MnNi3 [Pm-3m], +1.6% biaxial strain in the (110) plane by MACE-MPA-0 (machine-learned potential) → strain energy per atom 6.794 meV per atom, mean biaxial stress (tension positive) 5.811 GPa
ScBCO, sheet by DFT (PBEsol) (remark: doubtful) → electron affinity 4.23 eV